First-principles data

Within r²SCAN+U, Ba2La2MnW2O12 [R-3m] is found to have a mean electron effective mass of 3.10 electron masses.